Crystal & Space group & Method & Result \\
\hline
La$_6$Mg$_{23}$P & Fm$\bar{3}$m, cubic & r²SCAN & mean phonon frequency (La) 85 cm-1; mean phonon frequency (Mg) 186 cm-1; mean phonon frequency (P) 225 cm-1 \\
Ba$_3$MnNb$_2$O$_9$ & P$\bar{3}$m1, trigonal & r2SCAN+U & mean phonon frequency (Ba) 101 cm-1; mean phonon frequency (Mn) 193 cm-1; mean phonon frequency (Nb) 251 cm-1; mean phonon frequency (O) 375 cm-1 \\